{"formula": "indium gallium zinc oxide", "sg": "P2/m, No. 10", "case": "fluorine at an interstitial site, cation-ordered structure, total magnetic moment 3 μB for q = +2 and 2 μB for q = +1, metastable configuration at q = +1", "xc": "HISS + one-dimensional multiphonon theory with HSE06 coupling", "remark": "the same atoms are lower as another defect; from an extrapolated curve; other routes probably dominate; such values missed their lab check badly, and real capture can be far faster", "direct multiphonon capture cross-section at 300 K (electron capture at charge +2) [cm²]": 1.1e-22}